DFT results

1. wurtzite gallium nitride [P63mc], complex of a Fe substitutional on Ga and a Sn substitutional on Ga (Fe_Ga–Sn_Ga), charge +1, spin 5/2, about Cs symmetry, nucleus: Ga with 4 N at 1.94 to 1.95 Å, 3.17 Å from the atom with the most spin, mean of 2 alike: DD-PBE0 on HSE06 geometries (remark: the isotropic part lacks core polarization) isotropic ⁶⁹Ga hyperfine coupling a 6.26 MHz, axial ⁶⁹Ga hyperfine coupling b (A∥ = a + 2b) 1.03 MHz